- pristine TiN(100), MoOCl4 adsorbed on a full inhibitor layer of 3-hexyne (bound by hexyne → C6H9* + ½ H2; 2.8 per nm²), less one molecule per cell,, cell footprint 1.78 nm²: transition-state theory on rev-vdW-DF2//r2SCAN+rVV10 (remark: not checked against measurements; its electronic state is in doubt; with estimated vibrations) Arrhenius activation energy of molecular desorption (400 °C) 4.29 eV, log10 of the rate constant of molecular desorption in s⁻¹ (250 °C) -22.4, log10 of the rate constant of molecular desorption in s⁻¹ (400 °C) -13.2, log10 of the rate constant of molecular desorption in s⁻¹ (550 °C) -7.4
- amorphous SiO2 surface bearing 4.1 OH groups per nm², bis(ethylcyclopentadienyl)ruthenium adsorbed on a full inhibitor layer of octylphosphonic acid (bound by OctPO3H2 + OH* → PC8H18O3* + H2O; 4.1 per nm²), less one molecule per cell,, cell footprint 1.45 nm²: transition-state theory on ωB97M-V//r2SCAN+rVV10 (remark: not checked against measurements; one patch of a glass that a learned potential made; the reference layer relaxed to a lower form; the slab has a lower form; with estimated vibrations) Arrhenius activation energy of molecular desorption (250 °C) 0.75 eV, log10 of the rate constant of molecular desorption in s⁻¹ (150 °C) 9.3, log10 of the rate constant of molecular desorption in s⁻¹ (250 °C) 11.0, log10 of the rate constant of molecular desorption in s⁻¹ (350 °C) 12.1
- Ru (0001), bare, H2 adsorbed on a full inhibitor layer of CF3COOH (bound by CF3COOH → C2O2F3* + ½ H2; 6.3 per nm²), cell footprint 1.57 nm²: transition-state theory on optB88-vdW//r2SCAN+rVV10 (remark: r2SCAN+rVV10 missed its lab check on layers' densities and losses) Arrhenius activation energy of molecular desorption (250 °C) 0.31 eV, log10 of the rate constant of molecular desorption in s⁻¹ (150 °C) 11.6, log10 of the rate constant of molecular desorption in s⁻¹ (250 °C) 12.3, log10 of the rate constant of molecular desorption in s⁻¹ (350 °C) 12.8, log10 of the rate constant of molecular desorption in s⁻¹ (450 °C) 13.1
- Rh (111), bare, RuO4 adsorbed, cell footprint 0.99 nm²: transition-state theory on optB88-vdW//r2SCAN+rVV10 (remark: not checked against measurements; a bond of the adsorbed molecule is much longer than in the gas; its electronic state is in doubt; r2SCAN+rVV10's magnetism here may be an artefact) Arrhenius activation energy of molecular desorption (250 °C) 2.73 eV, log10 of the rate constant of molecular desorption in s⁻¹ (150 °C) -15.4, log10 of the rate constant of molecular desorption in s⁻¹ (250 °C) -9.2, log10 of the rate constant of molecular desorption in s⁻¹ (350 °C) -5.0, log10 of the rate constant of molecular desorption in s⁻¹ (450 °C) -2.0
- W (110), bare, (cyclopentadienyl)tris(dimethylamido)hafnium adsorbed on a full inhibitor layer of aniline (bound by aniline → C6H6N* + ½ H2; 2.7 per nm²), cell footprint 1.48 nm²: transition-state theory on r2SCAN+rVV10 (remark: not checked against measurements; with estimated vibrations) Arrhenius activation energy of molecular desorption (250 °C) 0.85 eV, log10 of the prefactor of molecular desorption in s⁻¹ (250 °C) 19.1, log10 of the rate constant of molecular desorption in s⁻¹ (150 °C) 8.9, log10 of the rate constant of molecular desorption in s⁻¹ (250 °C) 10.9, log10 of the rate constant of molecular desorption in s⁻¹ (350 °C) 12.2
- amorphous HfO2 with 6.7 OH per nm², (cyclopentadienyl)tris(dimethylamido)hafnium adsorbed on a full inhibitor layer of 1-hexyne (bound by BuCCH + OH* → C6H9* + H2O; 5.0 per nm²), less one molecule per cell,, 1.19 nm² cell: transition-state theory on HSE06-D3(BJ)//r2SCAN+rVV10 (remark: not checked against measurements; one patch of a glass that a learned potential made; with estimated vibrations) Arrhenius activation energy of molecular desorption (250 °C) 0.71 eV, log10 of the rate constant of molecular desorption in s⁻¹ (150 °C) 10.6, log10 of the rate constant of molecular desorption in s⁻¹ (250 °C) 12.2
- pristine amorphous Al2O3, HfCl4 adsorbed on a full inhibitor layer of aniline (bound by aniline → C6H6N* + H*; 2.7 per nm²), less one molecule per cell,, cell footprint 1.11 nm²: transition-state theory on ωB97M-V//r2SCAN+rVV10 (remark: not checked against measurements; one patch of a glass that a learned potential made; with estimated vibrations) Arrhenius activation energy of molecular desorption (250 °C) 1.97 eV, log10 of the rate constant of molecular desorption in s⁻¹ (150 °C) -5.5, log10 of the rate constant of molecular desorption in s⁻¹ (250 °C) -1.0, log10 of the rate constant of molecular desorption in s⁻¹ (350 °C) 2.1
- bare Mo(110), (cyclopentadienyl)indium adsorbed on a full inhibitor layer of (dimethylamino)trimethylsilane (bound by SiMe3(NMe2) → SiC5H14N* + ½ H2; 2.0 per nm²), less one molecule per cell,, 1.54 nm² cell: transition-state theory on optB88-vdW//r2SCAN+rVV10 (remark: not checked against measurements; with estimated vibrations) Arrhenius activation energy of molecular desorption (250 °C) 2.05 eV, log10 of the rate constant of molecular desorption in s⁻¹ (150 °C) -6.9, log10 of the rate constant of molecular desorption in s⁻¹ (250 °C) -2.2, log10 of the rate constant of molecular desorption in s⁻¹ (350 °C) 0.9
- Cu (111), bare, bis(ethylcyclopentadienyl)ruthenium adsorbed on a full inhibitor layer of imidazole (bound by imidazole → C3H3N2* + ½ H2; 6.1 per nm²), less one molecule per cell,, cell footprint 1.48 nm²: transition-state theory on r2SCAN+rVV10 (remark: not checked against measurements; with estimated vibrations) Arrhenius activation energy of molecular desorption (250 °C) 0.67 eV, log10 of the prefactor of molecular desorption in s⁻¹ (250 °C) 18.2, log10 of the rate constant of molecular desorption in s⁻¹ (150 °C) 10.2, log10 of the rate constant of molecular desorption in s⁻¹ (250 °C) 11.8, log10 of the rate constant of molecular desorption in s⁻¹ (350 °C) 12.8
- amorphous Si3N4, surface groups: 4.3 NH2/nm² + 4.3 NH/nm², Mo(C6H6)2 adsorbed on a full inhibitor layer of acetylacetone (enol) (bound by Hacac + NH2* → C5H7O2* + NH3; 3.4 per nm²), cell footprint 1.16 nm²: transition-state theory on optB88-vdW//r2SCAN+rVV10 (remark: not checked against measurements; a structure isn't fully relaxed; one patch of a glass that a learned potential made; the slab has a lower form; with estimated vibrations) Arrhenius activation energy of molecular desorption (250 °C) 0.65 eV, log10 of the rate constant of molecular desorption in s⁻¹ (150 °C) 8.6, log10 of the rate constant of molecular desorption in s⁻¹ (250 °C) 10.2, log10 of the rate constant of molecular desorption in s⁻¹ (350 °C) 11.1